{"formula": "Fe-Co-Pd compound Fe2CoPd", "sg": "No. 123", "xc": "PBEsol", "Fermi velocity averaged over the Fermi surface [10⁵ m/s]": 3.367, "spin polarization near the Fermi level [%]": -59.16, "maximum spin magnetic moment on a single atom [μ_B]": 2.827}
{"formula": "Ti-Fe compound TiFe", "sg": "No. 221", "case": "at 8 GPa", "xc": "PBE", "Fermi velocity averaged over the Fermi surface [10⁵ m/s]": 4.484, "Drude plasma energy ħω_p averaged over directions [eV]": 3.856, "directionally averaged resistivity–mean free path product [10⁻¹⁶ Ω m²]": 18.99}